the reaction Al(CH3)3Cl* + MoCl3* → Al(CH3)2Cl* + Mo(CH3)Cl3* on Mo(111) by r²SCAN+rVV10//rev-vdW-DF2 (remark: the same calculation in rev-vdW-DF2 missed its lab check; the barrier may be far too high, as the path may not begin at the reactant's lowest pose; only an estimate, as no saddle converged) => activation energy E_a (reference: reactants adsorbed separately) 2.55 eV
the reaction HCl* + O* → OH* + Cl* on Ru(0001) by optB88-vdW//rev-vdW-DF2 (remark: the same calculation in rev-vdW-DF2 missed its lab check; a lower minimum lies just before the saddle; the top lies below the separated reactants or products) => activation energy E_a (reference: reactants adsorbed separately) -0.09 eV
reaction Rh(acac)(CO)2* + H* → Rh(CO)2* + Hacac* on Rh(111), Hacac: acetylacetone (enol), acac: acetylacetonate by RPBE//rev-vdW-DF2 (remark: the saddle is only one stage's, and another may be higher; DFT didn't follow the whole path) => activation energy E_a (reference: reactants adsorbed separately) 1.16 eV
the reaction IrF* + H* → Ir* + HF* on Ir(111) by rev-vdW-DF2 (remark: this method missed its lab check; the saddle is only one stage's, and another may be higher; DFT didn't follow the whole path) => activation energy E_a (reference: reactants adsorbed separately) 1.53 eV